Calculated properties

crystal & space group & method & result \\
\hline
C$_{20}$H$_{22}$Mo$_{2}$N$_{2}$O$_{8}$ & P-1, triclinic & r2SCAN+rVV10 & ΔE$_{f}$ -0.40 eV per atom \\
Cu1 Ga3 Ni4 & P4/mmm, tetragonal & DFT (r2SCAN) & ε$_{2}$^inter(0.5 eV) 54; ε$_{2}$^inter(0.75 eV) 21; ε$_{2}$^inter(1 eV) 15; ε$_{2}$^inter(1.25 eV) 16; ε$_{2}$^inter(1.5 eV) 15; ε$_{2}$^inter(2 eV) 12 \\